[r²SCAN] CdZrSi₂O₇ in C2, no. 5: ΔH_f = -2.96 eV per atom
[OFR2] Nb₂Mn in I4/mmm, no. 139: volume = 15.3 A^3/atom
[r²SCAN] Lu₃Ru₂Pt in P4/mmm, no. 123: density of states N(E) averaged over approximately E_F ± 0.2 eV = 0.410 states/eV per atom
[PBEsol] Hg₂SiTe₄ in I4̄2m, no. 121: cell parameter a = 6.406 Å, lattice parameter c = 11.31 Å, ρ_calc = 6.727 g/cm3, average nearest-neighbor distance ⟨d_NN⟩ = 2.614 Å
[r²SCAN+rVV10] CaMgMn₄O₁₀ in Amm2, no. 38 (remark: not the ground state; doubtful: it includes the strain energy of another functional's geometry): ΔH_f = -2.08 eV per atom
[PET-OMat-S (machine-learned potential)] MnFe₃Co₂Pd₄ in Pmm2, no. 25: compression modulus = 155 GPa
[HSE06] Mg₃Hg₂SeTe₄ in R3m, no. 160, +2% biaxial strain in the (0001) plane, other dimensions held: average nearest-neighbor distance ⟨d_NN⟩ = 2.795 Å, shortest bond length from Mg to its first coordination sphere = 2.740 Å, longest center-to-vertex distance in the Mg coordination polyhedron = 2.835 Å
[WC] CrTe₂ (chromium ditelluride) in C2/m, no. 12, spins 120° spiral: density of states N(E) averaged over approximately E_F ± 0.4 eV = 0.578 states/eV per atom, maximum site-projected spin moment = 2.604 μ_B
[HSE06] Ba₃ZnAs₂O in P4/mmm, no. 123, at 0.5 GPa: theoretical direct band gap = 1.088 eV
[PET-OMAD-S+D3(BJ) (machine-learned potential)] BeCd6Te7 in R3: Voigt–Reuss–Hill shear modulus = 14.81 GPa, Young's modulus (Voigt–Reuss–Hill average) = 40.22 GPa, elastic stiffness coefficient c11 = 70.58 GPa, elastic stiffness coefficient c12 = 36.38 GPa, elastic stiffness coefficient c13 = 33.45 GPa, elastic stiffness coefficient c33 = 76.38 GPa
[PBEsol+DMFT] 1T-palladium diselenide, +3.6% shear strain between [0001] and [1-100]: largest persistent d-electron local moment in the paramagnet = 0.044 μ_B, max. instantaneous d moment = 0.959 μ_B, mass enhancement factor = 1.036
[PBEsol] Ba₆Se₄S in C2/m, no. 12, +1% biaxial strain in the (100) plane: volume = 38.0 A^3/atom